DFT results

| crystal | space group | functional | calculated electronic band gap [eV] | experimental value |
|---|---|---|---|---|
| ordered Hf0.5Ti0.5O2 | C2/c, no. 15 | DFT-HSE06 | 4.61 | Hf0.5Ti0.5O2 (orthorhombic, Pbcn): optical gap = 3.42 eV (film, annealed, indirect allowed transition, XPS Hf:Ti 0.38:0.62, optical absorption) |
| ordered Ge0.75Si0.25 | P-4m2, no. 115 | DFT-HSE06 | 0.91 | - |